First-principles data

Crystal & Case & Theory & Remark & Result \\
\hline
reaction Ru(CH3)Cp(CO)2* → Ru(cyclo[CCHCHCHCH])(CH3)(CO)2* + H* on Ru(0001) precovered with 7.5 NH per nm² & slab area 1.59 × 10⁻¹⁴ cm² per cell & r2SCAN+rVV10//rev-vdW-DF2 & the same calculation in rev-vdW-DF2 missed its lab check on clean surfaces' barriers; the layer has a lower arrangement that the search missed & activation energy (E_a) relative to the adsorbed reactant state 0.32 eV; E_TS relative to the gas-phase reactant -2.45 eV; coverage-induced shift of the transition-state energy from its clean-surface value, both relative to the gas phase 0.70 eV \\
reaction Ru(tmm)(CO)3* → Ru(CO)3* + tmm* on Al-terminated RuAl(100) precovered with 16.1 H per nm² & 1.61 nm² cell, tmm: trimethylenemethane & RPBE//rev-vdW-DF2 & DFT didn't follow the whole path & activation energy (E_a) relative to the adsorbed reactant state 0.12 eV; E_TS relative to the gas-phase reactant -0.22 eV \\
RhCl(PF3)* fragmentation step giving RhCl* + PF3* on an Rh(100) slab & - & r2SCAN+rVV10//rev-vdW-DF2 & the same calculation in rev-vdW-DF2 missed its lab check; an earlier saddle may be higher & activation energy (E_a) relative to the adsorbed reactant state 0.00 eV \\
reaction MoCp2Cl2* → MoCp2Cl* + Cl* on Mo(110) precovered with 1.7 (Cp) per nm² & slab area 1.75 × 10⁻¹⁴ cm² per cell & optB88-vdW//rev-vdW-DF2 & the same calculation in rev-vdW-DF2 missed its lab check on clean surfaces' barriers; an adsorbed state may be short-lived; the path may rise further; only an estimate, as no saddle converged; further bonds break past the saddle & activation energy (E_a) relative to the adsorbed reactant state 0.44 eV \\